{"formula": "PbGeSTe", "sg": "Pmm2", "xc": "PBEsol", "remark": "without LO-TO splitting", "highest zone-center phonon [cm⁻¹]": 151}